DFT results

Crystal, Symmetry, Case, Functional, Remark, V/N [Å³/atom]
Sc3TiN2, P63/mmc, at 6 GPa, MACE-MPA-0 (machine-learned potential), -, 14.4
NbAl8, "I4/mmm, #139", -, PET-OMat-S (machine-learned potential), -, 16.5
NbW3S3Se5, P3m1, at 1 GPa, rev-vdW-DF2, -, 19.4
CuFe5Se8, F-43m, -, DFT (r2SCAN), doubtful: the cell isn't fully relaxed, 19.4